Within DD-RSH-CAM, H in an interstitial position (Hᵢ) in barium tin oxide (BaSn₂O₃) (space group #15) is found to have a transition level ε(−1/+1) measured from the VBM of 1.70 eV and a transition level ε(−1/+1) measured down from the CBM of 0.41 eV.